Computed values

Calculations on CrPt5 [Cm] with PET-OMat-S (machine-learned potential) yield a cell volume per atom of 15.2 A^3/atom.

With DFT-r2SCAN, we obtain for a Rh₃Co₇(110) slab [Amm2] (7.8 Å slab) a total magnetic moment per atom of 1.64 μB per atom.

Calculations on In substituting for Cd (site 1 of 5) in Cd5ZnS5Te [P3m1] (1 in 20) with r²SCAN+D4 yield a substitution energy of 1.04 eV.

With HSE12s+SOC, we obtain for an YNi₂Cu₄(101) slab [I4/mmm] (11.3 Å slab) (remark: doubtful: it includes the strain energy of another functional's geometry) a surface energy per unit area of 1.55 J m⁻².

With BEEF-vdW, we obtain for zinc on the copper site (Zn(Cu)) in LuCu₂O₄ [I4₁/a] (1 out of 8) (remark: doubtful: it includes the strain energy of another functional's geometry) a substitution energy of -1.19 eV.

Calculations on Cs2ZnSnTe4 [I-42m] with GAM yield a ΔEf of -0.57 eV/atom.

Calculations on Zr2C [R-3m] with DFT (LDA) (remark: doubtful: it includes the strain energy of another functional's geometry) yield a ΔEf of -0.66 eV/atom.

Calculations on the (10-11) surface of Yb5Si3 [P63/mcm] (11.9 Å film) with DFT-PBEsol yield a calculated energy gap of 0.00 eV.

Calculations on a CaCO₃(001) slab [P1̄] (6.2 Å slab) with mBEEF yield an ionization potential (IP) of 6.33 eV.

Calculations on Ti₅Ir₆Zn [Immm] with DFT-PBEsol yield a bulk modulus B of 245 GPa.

With DFT-r2SCAN, we obtain for Ti₃Sn [Pm3̄m] a length of lattice vector a of 4.158 Å.

With DFT (LDA), we obtain for A-type La₂O₃ (remark: doubtful: it includes the strain energy of another functional's geometry) a ΔEf of -3.74 eV/atom. Experiment gives it a formation enthalpy of -428.5 kcal/mol (298 K).